First-principles data

Ca$_3$Ga$_9$Pt$_2$ [C2/m, No. 12], Mg on the Ca site (Mg$_{\mathrm{Ca}}$) (16-fold site), site fraction 1/6; r²SCAN+D3(BJ)+SOC (remark: doubtful: it includes the strain energy of another functional's geometry); ΔE$_{sub}$: 1.94 eV
AsNb$_3$P$_3$Ta [Cm, No. 8], Sb on the P site (Sb$_{\mathrm{P}}$) (site 5 of 6), site fraction 1/12; r²SCAN-L (remark: doubtful: it includes the strain energy of another functional's geometry); ΔE$_{sub}$: 2.49 eV
AuPdTi$_6$ [Pm$\bar{3}$, No. 200], Zn on the Pd site (Zn$_{\mathrm{Pd}}$), site fraction 1/4; LDA (remark: doubtful: it includes the strain energy of another functional's geometry); ΔE$_{sub}$: 0.84 eV
Cu$_2$MgSe$_4$Si [Pmn2$_1$, No. 31], Rh on the Si site (Rh$_{\mathrm{Si}}$), site fraction 1/4; PET-OMat-S (machine-learned potential); ΔE$_{sub}$: 1.67 eV
trichromium dicarbide [Cmcm, No. 63], Cu on the Cr site (Cu$_{\mathrm{Cr}}$) (site 1 of 2), site fraction 1/18; PBEsol; ΔE$_{sub}$: 2.24 eV
A15 Nb3Sn [Pm-3n], As substituting for Nb, 1 in 24; r2SCAN; ΔE$_{sub}$: 0.11 eV
La$_2$PbPd$_2$ [P4/mbm, No. 127], Ni on the Pd site (Ni$_{\mathrm{Pd}}$), site fraction 1/12; r2SCAN; ΔE$_{sub}$: 1.19 eV
FePt$_5$ [P$\bar{6}$2m, No. 189], Ni on the Fe site (Ni$_{\mathrm{Fe}}$), site fraction 1/6; r2SCAN; ΔE$_{sub}$: 0.99 eV
LaPdGa2Al4 [P4/mmm], Au substituting for Pd, 1 in 4; HSE06 (remark: doubtful: it includes the strain energy of another functional's geometry); ΔE$_{sub}$: 1.27 eV
Ag$_2$GeS$_4$Sb [Pmn2$_1$, No. 31], Se on the S site (Se$_{\mathrm{S}}$) (site 2 of 3), site fraction 1/16; HSE06 (remark: doubtful: the cells may differ in a second way, such as a distortion that only some of them made, so their differences needn't come from the stated change); ΔE$_{sub}$: -0.41 eV
Al$_6$C$_3$N$_2$ [R$\bar{3}$m, No. 166], Se on the C site (Se$_{\mathrm{C}}$) (6-fold site), site fraction 1/12; r²SCAN+D4; ΔE$_{sub}$: 2.66 eV
RuSeTe [P21/c], Bi substituting for Te, 1 in 8; HSE06 (remark: doubtful: it includes the strain energy of another functional's geometry); ΔE$_{sub}$: 1.44 eV
Al$_3$Ni$_5$ [Cmmm, No. 65], Pt on the Ni site (Pt$_{\mathrm{Ni}}$) (next to 6 Al and 7 Ni), site fraction 1/20; PET-OMat-S (machine-learned potential); ΔE$_{sub}$: -0.59 eV
GaLa$_3$O [Pm$\bar{3}$m, No. 221], Cl on the O site (Cl$_{\mathrm{O}}$), site fraction 1/8; r2SCAN (remark: doubtful); ΔE$_{sub}$: 4.27 eV
GeN$_2$Ti$_4$ [Cmcm, No. 63], Zr on the Ti site (Zr$_{\mathrm{Ti}}$) (14-fold site), site fraction 1/24; r2SCAN; ΔE$_{sub}$: 0.41 eV
Rh$_4$SbZn$_3$ [I4/mmm, No. 139], Si on the Sb site (Si$_{\mathrm{Sb}}$), site fraction 1/4; r²SCAN+rVV10; ΔE$_{sub}$: -1.07 eV
beta-niobium hemicarbide, Ce on the Nb site (Ce$_{\mathrm{Nb}}$), site fraction 1/18; r²SCAN+SOC (remark: doubtful: it includes the strain energy of another functional's geometry); ΔE$_{sub}$: 2.50 eV
MgCu4Sn-type LaMgNi$_4$, Cd on the Mg site (Cd$_{\mathrm{Mg}}$), site fraction 1/4; r2SCAN; ΔE$_{sub}$: 0.16 eV
Zr2TaNb3N6 [Pm], P substituting for N (next to 3 Nb and 3 Zr), 1 in 12; PBEsol (remark: doubtful: it relaxed to a cell whose proportions differ from the given one's by over 8%); ΔE$_{sub}$: 3.51 eV
dimagnesium silicate [P$\bar{3}$m1, No. 164], B on the Si site (B$_{\mathrm{Si}}$), site fraction 1/6; HSE06 (remark: doubtful: it includes the strain energy of another functional's geometry); ΔE$_{sub}$: 4.35 eV
Cd$_2$STe$_3$Zn$_2$ [Pm, No. 6], Al on the Zn site (Al$_{\mathrm{Zn}}$) (next to 4 Te), site fraction 1/8; PBEsol (remark: doubtful); ΔE$_{sub}$: 0.82 eV
Ba$_2$CaSr [P4mm, No. 99], Mg on the Ba site (Mg$_{\mathrm{Ba}}$) (next to 8 Ba, 4 Ca and 2 Sr), site fraction 1/16; r2SCAN; ΔE$_{sub}$: 0.39 eV
Hg$_3$Te$_7$Zn$_4$ [P1, No. 1], In on the Zn site (In$_{\mathrm{Zn}}$) (site 2 of 4), site fraction 1/8; PBEsol (remark: doubtful); ΔE$_{sub}$: 0.76 eV
BiCsLiTl [R3m, No. 160], Sb on the Bi site (Sb$_{\mathrm{Bi}}$), site fraction 1/8; HSE06 (remark: doubtful: it includes the strain energy of another functional's geometry); ΔE$_{sub}$: -0.19 eV
Sb$_2$SnTe$_4$ [R$\bar{3}$m, No. 166], Ga on the Sn site (Ga$_{\mathrm{Sn}}$), site fraction 1/4; r²SCAN-L (remark: doubtful: it includes the strain energy of another functional's geometry); ΔE$_{sub}$: 0.29 eV
TaNbCN [P3m1], B substituting for C, 1 in 9; PET-MAD-S 1.6 (machine-learned potential); ΔE$_{sub}$: 1.07 eV
Ba3Ga2Si2 [C2/m], Al substituting for Si, 1 in 10; HSE06 (remark: doubtful: it includes the strain energy of another functional's geometry); ΔE$_{sub}$: 0.64 eV
Nb$_5$Ta$_7$ [Cmmm, No. 65], Mo on the Nb site (Mo$_{\mathrm{Nb}}$) (site 3 of 3), site fraction 1/10; HSE06; ΔE$_{sub}$: -0.28 eV
Al$_3$Sc$_2$Zn [R$\bar{3}$m, No. 166], Nb on the Sc site (Nb$_{\mathrm{Sc}}$), site fraction 1/8; PBEsol; ΔE$_{sub}$: 0.64 eV
MgHf2C [R-3m], N substituting for C, 1 in 13; PBEsol; ΔE$_{sub}$: -1.71 eV
Ta5Ni4P4 [P-1], Co substituting for Ni, 1 in 8; OFR2 (remark: doubtful: it includes the strain energy of another functional's geometry); ΔE$_{sub}$: 0.16 eV
β-Al2TiO5 [Cmcm], Sn substituting for Ti, 1 in 6; HSE06; ΔE$_{sub}$: 5.22 eV